{"compound": "AlCrO2Cl2", "space_group": "Pmm2, No. 25", "method": "r2SCAN+rVV10", "net moment [μB per atom]": 0.5}
{"compound": "hcp Al", "space_group": "P63/mmc, No. 194", "system": "neutral Al self-interstitial (Al_i), 48-atom cell", "method": "DFT (PBEsol)", "largest shift of a host atom [Å]": 1.378}
{"compound": "Al2CS", "space_group": "R3m, No. 160", "system": "(11-20) face, 10.4 Å film", "method": "HSE06@PBE", "electron affinity [eV]": 3.5}
{"compound": "MoTiSi2", "space_group": "P21/m, No. 11", "system": "(100) face, 9.7 Å film", "method": "DFT (PBEsol)", "density of states within about 0.2 eV of the Fermi level [states/eV per atom]": 0.696}
{"compound": "HfLa2BaO6", "space_group": "P21/c, No. 14", "method": "WC", "mean electron mass [electron masses]": 0.66}
{"compound": "rocksalt InN", "space_group": "Fm-3m, No. 225", "system": "(001) face, 11.6 Å film", "method": "DFT (PBE)", "remark": "doubtful", "density of states within about 0.2 eV of the Fermi level [states/eV per atom]": 0.068}
{"compound": "HfNb2CN2", "space_group": "P-3m1", "system": "(10-10) surface, 10.9 Å film", "method": "DFT (PBEsol)", "density of states within about 0.2 eV of the Fermi level [states/eV per atom]": 0.358}
{"compound": "TaLaO4", "space_group": "P2/c, No. 13", "method": "r2SCAN meta-GGA", "shortest distance between two atoms [Å]": 1.868}
{"compound": "SnHfS4", "space_group": "C2/m, No. 12", "system": "two-dimensional crystal, 1 layer", "method": "PBE+D3(BJ)", "electron affinity [eV]": 6.2}
{"compound": "Ir3ThB2", "space_group": "P6/mmm, No. 191", "system": "Fe substitutional on Ir (Fe_Ir), 1 in 18", "method": "MACE-MPA-0 (machine-learned potential)", "substitution energy [eV]": 0.7}
{"compound": "rocksalt SnAs", "system": "(110) face, 10.1 Å film", "method": "DFT (PBE)", "remark": "doubtful: it includes the strain energy of another functional's geometry", "surface energy [J/m²]": 0.5}
{"compound": "GeSi2N4", "space_group": "Cc, No. 9", "system": "neutral N vacancy (V_N) (site 1 of 4), 28-atom cell", "method": "r2SCAN meta-GGA", "net spin moment of the cell [μB]": 1, "largest spin moment on one atom [μB]": 0.150}
{"compound": "ordered Sn0.5Ge0.5O2", "space_group": "P-421m, No. 113", "method": "SevenNet-l3i5 (machine-learned potential)", "volume [Å³ per atom]": 11}
{"compound": "Pb2Cs2Br3Cl3", "space_group": "Fmmm, No. 69", "method": "PBE+D3(BJ)", "volume [Å³ per atom]": 39}
{"compound": "ZrO2", "system": "(100) film, about 7 Å thick", "method": "rev-vdW-DF2", "electron affinity [eV]": 2.7}
{"compound": "β-Si3N4", "system": "C substitutional on N (C_N) (site 1 of 2), 12.5% C", "method": "PBE+D3(BJ)", "calculated widest gap near the Fermi level [eV]": 2.526, "calculated gap between filled and empty levels [eV]": 0.000, "measured": "undoped Si3N4 (amorphous): band gap 5.0 eV (approximate value)"}